1. Br4CdMg [R-3m, rhombohedral]: r²SCAN+rVV10 mean atomic volume 27.7 Å^3/atom
2. CoO5Ra3 [I4/mcm, tetragonal]: r²SCAN+U theoretical density 8.10 g/cc, DFT+SOC formation energy -2.275 eV/atom
3. potassium metathiosilicate [P-1, triclinic]: r²SCAN+rVV10 E_above_hull 0.0 meV/atom, energy of cohesion 3.96 eV/atom, theoretical density 2.12 g/cc
4. As3La2Ni4P [P-4m2, tetragonal]: r2SCAN formation enthalpy -0.96 eV/atom